TiSiO3 [C2/m]; r2SCAN+U+rVV10; ρ 3.38 g/cm^3; formation energy with respect to competing phases 99 meV/atom
HfCuGe [I4/mmm]; DFT (r2SCAN); ρ 11.00 g/cm^3; formation energy with respect to competing phases -55 meV/atom; cohesive energy E$_c$ 5.29 eV atom⁻¹; DOS(E$_F$) 0.24 per eV per atom
Cd$_2$NTi$_4$ [Fd$\bar{3}$m]; DFT (r2SCAN); ρ 6.57 g/cm^3; formation energy with respect to competing phases 255 meV/atom; cohesive energy E$_c$ 4.08 eV atom⁻¹; DOS(E$_F$) 0.60 per eV per atom
CoSe$_3$Y$_4$ [Pm$\bar{3}$m]; DFT (r2SCAN); ρ 5.69 g/cm^3; formation energy with respect to competing phases 175 meV/atom; cohesive energy E$_c$ 5.01 eV atom⁻¹; DOS(E$_F$) 0.85 per eV per atom